crystal & space group & system & method & remark & result \\
\hline
β-Si3N4 & P63/m & Sn on Si's site, net spin 1 μB at charge -1 and 0 μB at charge -2 & DD-r²SCAN & one charge is never the lowest (negative U); it has rearranged away from the named sites; such values missed their lab check & relaxation energy (charge -1, from the geometry of charge -2) 1.33 eV; relaxation energy (charge -2, from the geometry of charge -1) 2.83 eV \\
hexagonal gallium mononitride & - & N antisite on the Ga site (N_Ga), total magnetic moment 0 μB for q = +2 and 1 μB for q = +1, metastable configuration at q = +1 & r²SCAN & such values missed their lab check & relaxation energy (charge +2, from the geometry of charge +1) 0.61 eV; Huang Rhys factor (charge +2, from the geometry of charge +1) 19; effective phonon energy (charge +2, along the +2/+1 configuration coordinate) 27 meV; relaxation energy (charge +1, from the geometry of charge +2) 0.84 eV; Huang Rhys factor (charge +1, from the geometry of charge +2) 31; effective phonon energy (charge +1, along the +2/+1 configuration coordinate) 23 meV \\